Task: estimate the PET-MAD-S 1.6 (machine-learned potential) result for GePTe2Y4 in No. 65.
Answer: volume 27 Å³/atom